DFT results

SrB6 (Pm-3m) was studied in DFT (PBE), where its modulus of elasticity in shear equals 110.4 GPa and its E-modulus equals 265 GPa.
Na2LiPt3 (P63/mmc) was studied in r2SCAN meta-GGA, where its modulus of elasticity in shear equals 42 GPa and its E-modulus equals 110 GPa.
Within DFT (PBE), DyMg7 (Cmcm) is found to have a modulus of elasticity in shear of 18 GPa and an E-modulus of 47 GPa.
Within r2SCAN meta-GGA, CeCoGa₅ (P4/mmm) is found to have a modulus of elasticity in shear of 64.4 GPa and an E-modulus of 157 GPa.
KGaMo₂O₈ (P3̄m1) was studied in r2SCAN meta-GGA, where its modulus of elasticity in shear equals 26 GPa and its E-modulus equals 65 GPa.
Within r2SCAN+rVV10, K₃LiTi₄O₁₀ (Cmcm) is found to have a modulus of elasticity in shear of 39.3 GPa and an E-modulus of 103 GPa.
Within r2SCAN+rVV10, Y₃BiO₄Cl₄ (R3m) is found to have a modulus of elasticity in shear of 21 GPa and an E-modulus of 53 GPa.
Within r2SCAN meta-GGA, Ba₃Sc₄O₉ (R3̄m) is found to have a modulus of elasticity in shear of 67.9 GPa and an E-modulus of 174 GPa.
LiGa(CO₃)₂ (R3̄) was studied in r2SCAN meta-GGA, where its modulus of elasticity in shear equals 55 GPa and its E-modulus equals 137 GPa.
NaBiV₂O₆ (P4mm) was studied in r2SCAN+rVV10, where its modulus of elasticity in shear equals 43 GPa and its E-modulus equals 108 GPa.
Within DFT (PBE), PtSn₄ (Ccce) is found to have a modulus of elasticity in shear of 28.8 GPa and an E-modulus of 74 GPa.
Within r2SCAN meta-GGA, Lu₃BBi (Pm3̄m) is found to have a modulus of elasticity in shear of 57 GPa and an E-modulus of 135 GPa.
CaGe (Cmcm) was studied in r2SCAN meta-GGA, where its modulus of elasticity in shear equals 38 GPa and its E-modulus equals 91 GPa.
RbNaSi₂H₆ (Cm) was studied in r2SCAN meta-GGA, where its modulus of elasticity in shear equals 5.2 GPa and its E-modulus equals 13 GPa.
scheelite-type CaWO₄ was studied in r2SCAN meta-GGA, where its modulus of elasticity in shear equals 38 GPa and its E-modulus equals 100 GPa. Experimentally, it has a shear modulus of 37 GPa and a Young's modulus of 96 GPa.
EuOs2 (Fd-3m) was studied in r2SCAN meta-GGA, where its modulus of elasticity in shear equals 50 GPa and its E-modulus equals 138 GPa.
Th3P4-type La₃S₄ (no spin) was studied in DFT (PBE), where its modulus of elasticity in shear equals 27 GPa and its E-modulus equals 72 GPa.
WCoP₂ (P6₃/mmc) was studied in r2SCAN meta-GGA, where its modulus of elasticity in shear equals 136.2 GPa and its E-modulus equals 341 GPa.
BaAgSn (P6₃/mmc) was studied in r2SCAN meta-GGA, where its modulus of elasticity in shear equals 22 GPa and its E-modulus equals 55 GPa.
Within r2SCAN meta-GGA, PtCu₂Zn₅ (I4/mmm) is found to have a modulus of elasticity in shear of 34.6 GPa and an E-modulus of 95.9 GPa.
MoBe₃ (R3̄m) was studied in DFT (PBE), where its modulus of elasticity in shear equals 124 GPa and its E-modulus equals 297 GPa.
Within r2SCAN+rVV10, Rb₃WO₃F₃ (R3) is found to have a modulus of elasticity in shear of 12 GPa and an E-modulus of 33 GPa.
Within r2SCAN meta-GGA, LaCuP (P6₃/mmc) is found to have a modulus of elasticity in shear of 67 GPa and an E-modulus of 166 GPa.
Nd3CoNi2Ga3 (P-62m) was studied in DFT (PBE), where its modulus of elasticity in shear equals 19 GPa and its E-modulus equals 53 GPa.